Calculated properties

gaseous Ru(CO)4(NH3), name: amminetetracarbonylruthenium by G0W0@ωB97X-D3(BJ)//ωB97X-D3(BJ) (remark: not checked against measurements) -> BE of occupied level 7 (levels counted from the highest, degeneracies grouped) 18.4 eV, BE of occupied level 8 (levels counted from the highest, degeneracies grouped) 18.5 eV, BE of occupied level 9 (levels counted from the highest, degeneracies grouped) 29.6 eV, BE of occupied level 10 (levels counted from the highest, degeneracies grouped) 34.1 eV
gaseous Mo(tBu)F5, name: (tert-butyl)pentafluoromolybdenum by G0W0@ωB97X-D3(BJ)//ωB97X-D3(BJ) (remark: not checked against measurements) -> BE of occupied level 7 (levels counted from the highest, degeneracies grouped) 14.4 eV, BE of occupied level 8 (levels counted from the highest, degeneracies grouped) 14.5 eV, BE of occupied level 9 (levels counted from the highest, degeneracies grouped) 14.9 eV, BE of occupied level 10 (levels counted from the highest, degeneracies grouped) 15.6 eV, BE of occupied level 11 (levels counted from the highest, degeneracies grouped) 15.9 eV, BE of occupied level 12 (levels counted from the highest, degeneracies grouped) 16.8 eV
gaseous Te(vinyl), name: vinyltellurium by G0W0@ωB97X-D3(BJ)//ωB97X-D3(BJ) (remark: not checked against measurements) -> BE of occupied level 7 (levels counted from the highest, degeneracies grouped) 16.0 eV, BE of occupied level 8 (levels counted from the highest, degeneracies grouped) 18.0 eV, BE of occupied level 9 (levels counted from the highest, degeneracies grouped) 18.4 eV, BE of occupied level 10 (levels counted from the highest, degeneracies grouped) 20.0 eV, BE of occupied level 11 (levels counted from the highest, degeneracies grouped) 20.4 eV, BE of occupied level 12 (levels counted from the highest, degeneracies grouped) 24.7 eV
gaseous Y(NHMe)3, name: tris(methylamido)yttrium by G0W0@ωB97X-D3(BJ)//ωB97X-D3(BJ) (remark: not checked against measurements) -> BE of occupied level 7 (levels counted from the highest, degeneracies grouped) 14.3 eV, BE of occupied level 8 (levels counted from the highest, degeneracies grouped) 15.1 eV, BE of occupied level 9 (levels counted from the highest, degeneracies grouped) 15.4 eV, BE of occupied level 10 (levels counted from the highest, degeneracies grouped) 20.8 eV, BE of occupied level 11 (levels counted from the highest, degeneracies grouped) 25.7 eV, BE of occupied level 12 (levels counted from the highest, degeneracies grouped) 31.3 eV
gaseous TiCl2(OEt), name: dichloro(ethoxo)titanium by G0W0@ωB97X-D3(BJ)//ωB97X-D3(BJ) (remark: not checked against measurements) -> BE of occupied level 7 (levels counted from the highest, degeneracies grouped) 12.6 eV, BE of occupied level 8 (levels counted from the highest, degeneracies grouped) 12.9 eV, BE of occupied level 9 (levels counted from the highest, degeneracies grouped) 13.0 eV, BE of occupied level 10 (levels counted from the highest, degeneracies grouped) 14.0 eV, BE of occupied level 11 (levels counted from the highest, degeneracies grouped) 14.2 eV, BE of occupied level 12 (levels counted from the highest, degeneracies grouped) 15.2 eV
gaseous P(OEt)2, name: diethoxophosphorus by G0W0@ωB97X-D3(BJ)//ωB97X-D3(BJ) (remark: not checked against measurements) -> BE of occupied level 7 (levels counted from the highest, degeneracies grouped) 12.4 eV, BE of occupied level 8 (levels counted from the highest, degeneracies grouped) 12.9 eV, BE of occupied level 9 (levels counted from the highest, degeneracies grouped) 13.4 eV, BE of occupied level 10 (levels counted from the highest, degeneracies grouped) 13.9 eV, BE of occupied level 11 (levels counted from the highest, degeneracies grouped) 14.5 eV, BE of occupied level 12 (levels counted from the highest, degeneracies grouped) 14.7 eV
gaseous RuI2(CO)2, name: dicarbonyldiiodoruthenium by G0W0@ωB97X-D3(BJ)//ωB97X-D3(BJ) (remark: not checked against measurements) -> BE of occupied level 7 (levels counted from the highest, degeneracies grouped) 16.8 eV, BE of occupied level 8 (levels counted from the highest, degeneracies grouped) 17.0 eV, BE of occupied level 9 (levels counted from the highest, degeneracies grouped) 17.2 eV, BE of occupied level 10 (levels counted from the highest, degeneracies grouped) 17.5 eV, BE of occupied level 11 (levels counted from the highest, degeneracies grouped) 20.0 eV, BE of occupied level 12 (levels counted from the highest, degeneracies grouped) 20.7 eV
gaseous MoI2, name: molybdenum diiodide by G0W0@ωB97X-D3(BJ)//ωB97X-D3(BJ) (remark: not checked against measurements) -> BE of occupied level 7 (levels counted from the highest, degeneracies grouped) 10.5 eV, BE of occupied level 8 (levels counted from the highest, degeneracies grouped) 10.7 eV, BE of occupied level 9 (levels counted from the highest, degeneracies grouped) 10.8 eV, BE of occupied level 10 (levels counted from the highest, degeneracies grouped) 11.0 eV, BE of occupied level 11 (levels counted from the highest, degeneracies grouped) 11.0 eV, BE of occupied level 12 (levels counted from the highest, degeneracies grouped) 11.3 eV